monoclinic WO2(TeO3) (C2) by r²SCAN+D4 -> net moment 0.00 μB/atom